Compound; System; Method; Bond angle ∠(N–Ge–N) [°]
gaseous GeH2(NMe2)2⁺; doublet, cation of: bis(dimethylamino)germane; ωB97X-D3(BJ); 107